Simulation summary

W$_{3}$Ge$_{2}$Si$_{4}$ (010) surface [C2/m, monoclinic], 6.8 Å film by LDA -> mean distance to the nearest neighbour 2.522 Å, distance between the film's outermost nuclei 4.945 Å, shortest distance between two atoms 2.472 Å
InBiF$_{4}$ [P2$_{1}$, monoclinic] by mBJ (remark: doubtful) -> mean electron effective mass 0.90 m_e
TiVSi$_{4}$ [P2$_{1}$/m, monoclinic] by r²SCAN -> lattice constant a 6.807 Å, lattice constant b 3.552 Å, lattice constant c 6.931 Å
MnFeCo (100) surface [Fmm2, orthorhombic], 5.5 Å film by GGA-PBEsol (remark: doubtful) -> density of states within about 0.2 eV of the Fermi level 1.384 states/eV per atom, spin polarisation near the Fermi level -16.06 %, largest spin moment on one atom 3.711 μB
ordered Na$_{0.25}$Li$_{0.75}$CuO [Imm2, orthorhombic] by MACE-MPA-0 (machine-learned potential) -> shear modulus (Hill average) 27.78 GPa, Young's modulus (Hill average) 71.74 GPa, highest zone-centre vibration of the computed cell 609.4 cm⁻¹, energy of mixing from LiCuO and NaCuO in the I4/mmm structure 43.31 meV/atom, Poisson's ratio (Hill average) 0.291, longitudinal speed of sound in a polycrystal 4.964 km/s
Y2BiSb [P4/mmm] by MACE-MPA-0 (machine-learned potential) -> shear modulus (Hill average) 32.94 GPa, Young's modulus (Hill average) 82.38 GPa, energy of mixing from YBi and YSb in the Fm-3m structure 5.776 meV/atom, Poisson's ratio (Hill average) 0.251, longitudinal speed of sound in a polycrystal 3.813 km/s, transverse speed of sound in a polycrystal 2.200 km/s
tetragonal GeAs by GGA-PBEsol -> density of states within about 0.4 eV of the Fermi level 0.322 states/eV per atom
Zn3CoO4 [Pm], B substituting for Zn (site 3 of 3), 1 out of 12 by HSE06 -> net spin moment of the cell 0.000 μB, largest spin moment on one atom 2.463 μB
PtCu5 [P-3m1], (10-10) surface, 4.5 Å film by SevenNet-l3i5 (machine-learned potential) -> surface energy 1.64 J/m2
ordered ThAs$_{0.25}$P$_{0.75}$ [Im-3m, cubic] by r²SCAN -> density 9.894 g/cm³, mean distance to the nearest neighbour 3.103 Å, lattice constant a 7.165 Å, mean distance from P to its 8 nearest neighbours 3.103 Å, mean distance from As to its 8 nearest neighbours 3.103 Å
ordered K$_{1.5}$Na$_{0.5}$Ag$_{4}$S$_{3}$ [Cm, monoclinic] by PET-OMAD-S (machine-learned potential) -> formation energy -0.47 eV/atom
LiHS [Pmc21], neutral S vacancy (site 1 of 2), 24-atom cell, from the pure elements by SevenNet-0 (machine-learned potential) -> formation energy 2.34 eV